Calculated properties

Cu self-diffusion along the coincidence interface of Cu(111) with Ta-terminated trigonal Ta2N(0001) (13:9 lattice match, 13.9° rotation, strains of -1.2% and -1.2% in Ta2N) was studied in DFT-PBEsol (remark: the same calculation in r2SCAN missed its lab check; an idealized interface), where its formation energy of the Cu vacancy equals 0.28 eV and its formation energy of the Cu self-interstitial equals 2.46 eV.